formula & space group & functional & Sommerfeld coefficient γ (r2SCAN, SOC-corrected where applicable) [mJ/(mol K²)] \\
\hline
LaSi4Sr & I-4m2 & r2SCAN with the coupling to phonons & 6.07 \\